Calculations on the reaction O-SiH3* + H2O → O-SiH2(OH)* + H2 (co-reactant's ligand exchange; following O-H* + SiH3(NiPr2) → O-SiH3* + HNiPr2; the grafted Si is bonded to one O of the surface) on α-cristobalite SiO2(101) with single silanols (one OH per surface Si) at 4.9 per nm² (1.63 nm² surface cell) with r²SCAN+rVV10 yield a Bader charge of the reacting Si atom at the transition state of 3.05 e.